Simulation summary

interstitial nitrogen at the coincidence boundary between IrAl(110) and the Ta-terminated (0001) surface of WC-type TaN, A = 1.14 nm² per solute, coincidence lattice of 9:16 surface meshes, azimuthal rotation 5.9°, TaN strained by -0.4% and -4.2% by r²SCAN (remark: not checked against measurements; an idealized interface, with no sites tried inside the TaN; the host has moments that may be an artifact; the conductor would break within itself first) → E_seg,FS (interstitial site in bulk IrAl, solute on the IrAl fracture surface, negative if favourable) -3.10 eV